First-principles data

With LDA+U, we obtain for CdCuPb2O4 (P4/mmm) (at 3 GPa) a density of states within about 0.2 eV of the Fermi level of 0.103 states/eV per atom.